Computed values

formula  system  functional  remark  change from the bulk in the spacing between cation layers 1 and 2 (counted from the face with the higher vacuum level) [%]  change from the bulk in the spacing between cation layers 2 and 3 (counted from the face with the higher vacuum level) [%]  change from the bulk in the spacing between cation layers 3 and 4 (counted from the face with the higher vacuum level) [%]  change from the bulk in the spacing between cation layers 4 and 5 (counted from the face with the higher vacuum level) [%]
T-phase (P42/nmc) ZrO2 (101) film with 5 layers of metal ions and vacuum on both sides  reference cell for hkl: 3.6 × 3.6 × 5.2 Å, O → NH substitutions per face: 4 per 45 Å²  r2SCAN+rVV10  not checked against measurements; sensitive to the arrangement of H  -2.0  1.3  1.6  -2.0